When a surface Mo atom (bonded to 2 O and 10 Mo, and to N of the adsorbate; 1.1 Å below the adsorbate-free surface's top heavy atom) beside intact adsorbed Hf(NMe2)4 on Mo(110)-(2×1) with 0.5 ML of O in threefold hollow sites (coverage 0.89 per nm²) is calculated with r2SCAN on r2SCAN+rVV10 geometries (remark: partly dissociated, with a bond stretched by over 18%; at best metastable, as a reacted form is lower), the net Bader charge of the molybdenum atom in the ground state is 0.61 e and the Q_Bader of Mo (final state, incl. core-hole charge) is 0.16 e.